trigonal Sr₆La₃Ga₂GeV₆O₂₇ (No. 162) by r2SCAN meta-GGA -> energy of formation -3.0 eV per atom